{"compound": "BeW₃B", "space_group": "P4/nmm", "method": "PBE", "E_f [eV/atom]": -0.2}
{"compound": "SbI₃", "space_group": "R3̄", "method": "PBE", "E_f [eV/atom]": -0.4, "measured": "formation enthalpy -100.4 kJ/mol (hexagonal, 298 K)"}
{"compound": "CeCaS₂", "space_group": "R3̄m", "method": "PBE", "E_f [eV/atom]": -2.0}
{"compound": "Th₂CaBr₆", "space_group": "C2/m", "method": "r2SCAN+rVV10", "E_f [eV/atom]": -1.7}
{"compound": "NiMnS2", "space_group": "P63mc", "method": "HSE06", "E_f [eV/atom]": -1.0}
{"compound": "AlGaCu₄Mn₂", "space_group": "P4/mmm", "method": "r²SCAN", "E_f [eV/atom]": -0.2}
{"compound": "Li₂SiS₃", "space_group": "Cmc2₁", "method": "r2SCANh", "E_f [eV/atom]": -1.2}
{"compound": "Cr₂MnNiO₆", "space_group": "R3", "method": "r²SCAN", "E_f [eV/atom]": -2.1}
{"compound": "RhLi₂Sb", "space_group": "F4̄3m", "method": "r²SCAN", "E_f [eV/atom]": -0.6}
{"compound": "LaRbSe₂", "space_group": "R3̄m", "method": "HSEsol", "E_f [eV/atom]": -2.0}
{"compound": "CsTcO₂HF₂", "space_group": "Pnma", "method": "HSE06", "E_f [eV/atom]": -2.0}
{"compound": "TiCrKF₆", "space_group": "P4mm", "method": "r2SCAN+U", "E_f [eV/atom]": -3.2}
{"compound": "AlPO4·2H2O", "space_group": "P21/c", "method": "r2SCAN+rVV10", "E_f [eV/atom]": -2.0, "measured": "AlPO4(H2O)2 (orthorhombic, Pbca): formation enthalpy -2353 kJ/mol (298.15 K)"}
{"compound": "V₂MnBaLi₂O₈", "space_group": "P3̄", "method": "r2SCAN+U", "E_f [eV/atom]": -2.6}
{"compound": "Zn₂SeS", "space_group": "P4̄m2", "method": "r2SCAN+rVV10", "E_f [eV/atom]": -0.9}
{"compound": "TaNa₃O₄", "space_group": "P2/c", "method": "PBE", "E_f [eV/atom]": -2.3}
{"compound": "ReYCaH₆", "space_group": "F4̄3m", "method": "r²SCAN", "E_f [eV/atom]": -0.6}
{"compound": "NaAg2BiF6", "space_group": "P21/c", "method": "r²SCAN", "E_f [eV/atom]": -2.1}
{"compound": "CoVO4", "space_group": "I-4", "method": "r2SCAN+U", "E_f [eV/atom]": -1.7}
{"compound": "Ru₄VGdSi₃", "space_group": "P4/nmm", "method": "r²SCAN", "E_f [eV/atom]": -0.8}
{"compound": "PdV₃C", "space_group": "Pm3̄m", "method": "r²SCAN", "E_f [eV/atom]": -0.3}
{"compound": "Y3BiSe6", "space_group": "Pm", "method": "r2SCAN+rVV10", "E_f [eV/atom]": -1.7}
{"compound": "Ni₅Sb", "space_group": "C2/m", "method": "r²SCAN", "E_f [eV/atom]": 0.0}
{"compound": "Zn₃AgLa", "space_group": "I4mm", "method": "r²SCAN", "E_f [eV/atom]": -0.3}